Calculations on an O atom (bonded to 1 In and 2 Ga; 3.01 Å from the defect) at an O vacancy holding one H (charge +1; as H on metal; the missing O was bonded to 3 In and 1 Ga; nearest metals Ga at 1.9 Å, In at 2.2 Å, In at 2.5 Å, In at 2.8 Å and In at 3.2 Å) in amorphous indium-gallium oxide (1:1 In:Ga) with HSE06 on r2SCAN geometries (remark: such values missed their lab check; a learned potential made the glass) yield an electric quadrupole coupling constant C_Q of the O-17 nucleus of 5.44 MHz.
Calculations on a shorted capacitor of wurtzite AlN (0001) between SrO-ended SrIrO3(001) electrodes (8 cation planes thick, cubic perovskite SrIrO3 strained to fit the film, abrupt single-domain model) with PBEsol with a finer k-mesh on r2SCAN+rVV10 geometries (remark: the same calculation in r2SCAN+rVV10 missed its lab check; an electrode reconstructed; carriers spilled into the film in r2SCAN+rVV10, so barriers and fields reflect a pinned band edge, not the interface; includes any change in the interface's bonding) yield an electron barrier change ΔΦn upon polarization switching (away from the electrode minus toward it) of 2.74 eV.
Calculations on a Zn atom (bonded to 3 O; 3.81 Å from the defect) at an O vacancy holding one H (charge -1; as H on metal; the missing O was bonded to 1 In and 2 Zn; nearest metals Zn at 1.8 Å, Zn at 2.0 Å, In at 2.2 Å, In at 3.2 Å and Zn at 3.3 Å) in amorphous In-Zn oxide (In:Zn = 1:2) with HSE06 on r2SCAN geometries (remark: such values missed their lab check; a learned potential made the glass; it may ionize in a larger cell; metals trap two of the electrons, and in HSE06 such forms are almost never as stable as charge +1) yield a ⁶⁷Zn NQCC (C_Q) of 51.3 MHz.
With r2SCAN, we obtain for amorphous indium zinc oxide (In:Zn = 5:1 in atomic ratio) with interstitial oxygen (charge -1, with O bonded to In at 2.14 Å, In at 2.25 Å, In at 2.26 Å) (remark: a learned potential made the glass) a Bader charge q_Bader of that O of -0.99 e.